Calculated properties

According to DFT-PBEsol, S substituting for P in B2PAs (Cm) (under +1.2% of biaxial strain in the (10-10) plane ({211} on the underlying cubic axes), 1 in 9) (remark: doubtful) has a substitutional energy of 1.67 eV.
According to DFT-PBEsol, Sr$_{Ti}$ in lithium niobate-type MgTiO$_{3}$ (1/8 substitution) has a substitutional energy of 7.07 eV.
According to OFR2, Ba$_{Ti}$ in gamma-TiAl (#123) (1/16 substitution) (remark: doubtful: it includes the strain energy of another functional's geometry) has a substitutional energy of 4.09 eV.
According to vdW-DF3-opt1, Rh substituting for Ge in GeBi2Te4 (R-3m) (1 in 4) (remark: doubtful: it includes the strain energy of another functional's geometry) has a substitutional energy of 0.52 eV.
According to DFT-r2SCAN, Se substituting for O (site 2 of 5) in Lu2SiO5 (P21/c) (1 in 20) has a substitutional energy of 4.73 eV.
At the DFT-PBEsol level, Ti$_{Ta}$ (site 1 of 2) in Ta$_{3}$AlB$_{8}$ (#191) (1/12 substitution) shows a substitutional energy of -1.59 eV.
At the DFT-PBEsol level, P substituting for Ga in Ga2S2Te (I41md) (1 in 12) shows a substitutional energy of 2.24 eV.
At the MACE-MPA-0 (machine-learned potential) level, Cd substituting for Ag (site 1 of 3) in Ag6Cu (I4/mmm) (1 in 30) shows a substitutional energy of -0.21 eV.